Calculated properties

(101)-oriented α-cristobalite SiO2 with 4.9 single surface silanol groups per square nanometer, etch step (*O)3SiCl + H2O(g) → (*O)3Si(OH) + HCl(g) (H2O replacing Cl), in-plane cell area of 1.63 nm² / HSE06-D3(BJ)//r²SCAN+rVV10 (remark: r2SCAN+rVV10 missed its lab check on barriers; a higher saddle may lie on the way) / activation barrier (from the adsorbed state): 1.13 eV / transition-state energy (relative to the separated reactants): 0.40 eV / reverse barrier (from the adsorbed products): 0.96 eV